Calculated properties

formula; symmetry; case; theory; average outward displacement of the defect's nearest neighbors [Å]; maximum change in position of a host atom [Å]
Na2LiScCl6; R3; neutral Li(Sc), simulation box of 40 atoms; r2SCAN; -0.008; 1.760
GaAlAsSb; P-4m2; neutral Al vacancy (next to 4 Sb), 32-atom cell; r2SCAN; -0.309; 0.311
CaLa4Te5; I4/mmm; neutral La(Te) (next to 4 Ca and 2 La), simulation box of 50 atoms; r2SCAN; 0.161; 0.568
NiCuTe; F-43m; neutral V(Te), simulation box of 24 atoms; r2SCAN; 0.080; 0.095